Nb6Mn6ZnGaSi4 (space group C2/m) | DFT-r2SCAN | shear modulus μ: 118 GPa | Young's modulus: 285 GPa
Ba4MgScRuMoO12 (space group Pmmn) | r2SCAN+U+rVV10 | shear modulus μ: 93 GPa | Young's modulus: 232 GPa
Cu2O(SeO4) (space group C2/c) | DFT-r2SCAN | shear modulus μ: 35 GPa | Young's modulus: 95 GPa
Co2PdPt (space group P-6m2) | DFT-r2SCAN | shear modulus μ: 81 GPa | Young's modulus: 216 GPa
GaGePo (space group R-3m) | r2SCAN+rVV10 | shear modulus μ: 21 GPa | Young's modulus: 52 GPa
ZrFeAl4 (space group Cmcm) | DFT-r2SCAN | shear modulus μ: 64 GPa | Young's modulus: 162 GPa
TlCu3Ti2S5 (space group Cmcm) | DFT-r2SCAN | shear modulus μ: 36 GPa | Young's modulus: 93 GPa
Ni3Ga2As (space group Pnma) | DFT-PBEsol | shear modulus μ: 53 GPa | Young's modulus: 143 GPa